Simulation summary

[r²SCAN] Ca3Pd7As4 (space group C2/m): total magnetic moment per atom = 0.00 Bohr magnetons per atom
[r2SCAN+rVV10] KAg2Te2 (space group I4/mmm): total magnetic moment per atom = 0.00 Bohr magnetons per atom
[r2SCAN+rVV10] AgBiBr4 (space group P2/m): total magnetic moment per atom = 0.00 Bohr magnetons per atom
[r²SCAN] ZrTaN (space group P4/nmm): total magnetic moment per atom = 0.00 Bohr magnetons per atom
[r²SCAN] Li2CaSiS4 (space group I-42m): total magnetic moment per atom = 0.00 Bohr magnetons per atom
[r2SCAN+rVV10] Na4BaSb2 (space group R-3m): total magnetic moment per atom = 0.00 Bohr magnetons per atom
[r²SCAN] La2OsB10 (space group Pbam): total magnetic moment per atom = 0.00 Bohr magnetons per atom
[r2SCAN+rVV10] SrCaMgAs2 (space group Cmc21): total magnetic moment per atom = 0.00 Bohr magnetons per atom
[r²SCAN] Sr4Zn (space group Cmcm): total magnetic moment per atom = 0.00 Bohr magnetons per atom
[r²SCAN] Ca2BiGaO6 (space group R3): total magnetic moment per atom = 0.00 Bohr magnetons per atom
[r2SCAN+rVV10] trigonal KLiSO4: total magnetic moment per atom = 0.00 Bohr magnetons per atom
[r2SCAN+rVV10] Tl2SnSb2Se6 (space group P-3): total magnetic moment per atom = 0.00 Bohr magnetons per atom
[r²SCAN] Rb2SnO2 (space group P212121): total magnetic moment per atom = 0.00 Bohr magnetons per atom
[r²SCAN] Ba6Y2Al4O15 (space group P2/c): total magnetic moment per atom = 0.00 Bohr magnetons per atom
[r²SCAN] Lu3HgN (space group Pm-3m): total magnetic moment per atom = 0.00 Bohr magnetons per atom
[r²SCAN] alpha-Ga4GeO8: total magnetic moment per atom = 0.00 Bohr magnetons per atom
[r²SCAN] PbSnSe2 (space group R-3m): total magnetic moment per atom = 0.00 Bohr magnetons per atom
[r²SCAN] Zr2S3 (space group P21/m): total magnetic moment per atom = 0.00 Bohr magnetons per atom
[r²SCAN] Zr2CoSi2 (space group C2/m): total magnetic moment per atom = 0.00 Bohr magnetons per atom
[r2SCAN+rVV10] MgCoGe (space group P4/nmm) (remark: the magnetic order is undecided): total magnetic moment per atom = 0.00 Bohr magnetons per atom
[r²SCAN] Ti6SiN4 (space group Cmcm): total magnetic moment per atom = 0.00 Bohr magnetons per atom
[r2SCAN+rVV10] Rb2Th(AsO4)2 (space group P21/c): total magnetic moment per atom = 0.00 Bohr magnetons per atom
[rev-vdW-DF2] Bi3SeS2 (space group P-3m1): total magnetic moment per atom = 0.00 Bohr magnetons per atom
[PBEsol] MgGa (space group I41/a): total magnetic moment per atom = 0.00 Bohr magnetons per atom